DFT-r2SCAN predicts that ZnLiVO4 [Cmcm] (at a pressure of 5 GPa) has a theoretical band gap of 3.3 eV. DFT-HSE06 predicts that Ag2SiS3 [Cmc21] has a theoretical band gap of 2.4 eV. DFT-HSE06 gives Pb3MgZnTe5 [R3m] (remark: doubtful: the gap is so narrow that the bands may be crossed or inverted) a theoretical band gap of 0.1 eV. DFT-PBEsol predicts that Ba2SrNiO4 [C2/c] has a theoretical band gap of 0.6 eV. rev-vdW-DF2 predicts that 15R-ZnS [R3m] has a theoretical band gap of 2.0 eV. Measurements on ZnS (sphalerite, F-43m) find a band gap of 3.7 eV (0 K). r²SCAN+rVV10 predicts that Ru3Ir [Pmm2] has a theoretical band gap of 0.0 eV. DD-r²SCANH gives CsRbAg2Te2 [P-3m1] (at the lattice parameters of CsKAg2Te2) a theoretical band gap of 1.5 eV. DFT-HSE06 gives Hf2ZrC [C2/m] a theoretical band gap of 0.0 eV. DFT-HSE06 gives YZr2Rh [P4mm] (remark: doubtful: it relaxed to a cell whose proportions differ from the given one's by over 8%) a theoretical band gap of 0.0 eV. DFT (LDA) predicts that CaZn3SeTe3 [R3m] ((0001) plane strained biaxially by -1.6%) has a theoretical band gap of 1.4 eV. SCAN0 predicts that KLaSTe [R3m] has a theoretical band gap of 3.3 eV. HSE06+D3(BJ) gives In2Ga2S3Te [Cm] a theoretical band gap of 1.6 eV. DFT-HSE06 predicts that La4Pd2Zn2BC [I4/mmm] (+2.4% uniaxial strain along [100]) has a theoretical band gap of 0.0 eV. DFT (LDA) gives CuScSe2 [P3m1] (remark: doubtful: it relaxed to a cell whose proportions differ from the given one's by over 8%) a theoretical band gap of 0.7 eV. rev-vdW-DF2 predicts that As2S2Se [R-3m] (at the lattice parameters of Sb2S2Se) has a theoretical band gap of 0.3 eV. Measurements on unstrained As2S2Se (amorphous) find an optical gap of 1.79 eV (298 K, photon energy where absorption coefficient is about 8 cm-1, optical transmission). DFT (LDA) predicts that CdNiC2O6 [R-3] has a theoretical band gap of 1.3 eV.